At the PBEsol level, trigonal InAlN2 in P3m1, No. 156 (-0.75% uniaxial strain along [0001]) shows a mean transverse strain ε_trans of 0.199 %.
Experimentally, GaAs0.75Sb0.25 (alloy, F-43m) has a band gap of 1.08 eV (film, 300 K, photoemission). At the HSEsol level, cubic Ga4SbAs3 in P-43m, No. 215 shows a theoretical energy gap of 0.47 eV.